Simulation summary

Q: What does PBEsol on HSE06 geometries give for the Be(Al)–V(Al) pair in wurtzite AlN (P63mc) (charge -1, spin 3/2, about Cs symmetry, nucleus: N with 1 Be at 1.76 Å and 2 Al at 1.87 Å, with the most spin) (remark: a state with opposed spins is lower; the ground state is unsure)?
A: The a_iso(¹⁴N) is 6.22 MHz, the nitrogen-14 anisotropic hyperfine parameter (A∥ − a)/2 is 10.4 MHz, the ¹⁴N NQCC is 4.59 MHz and the spin density integrated over the atom's Voronoi cell is 0.705 electrons.